DFT (LDA) gives the (11-20) surface of SnGeSi4 (P3m1) (8.1 Å film, hydrogen-capped) (remark: doubtful: it includes the strain energy of another functional's geometry) an E_surf with the bulk solid and H2 molecules as reference states of 0.101 J m⁻².
AM05 gives Cd substituting for Zn in MgZnSnGeO6 (R3) (1 in 4) a theoretical largest gap near EF of 2.312 eV and a theoretical energy of the lowest unoccupied state relative to the highest occupied state of 2.312 eV.